Calculations on Ge18SnSi (#8) with HSE03 (remark: doubtful: it includes the strain energy of another functional's geometry) yield an alloy formation enthalpy from the R3m parent compounds Ge9Si and Ge9Sn of -1.067 meV atom⁻¹.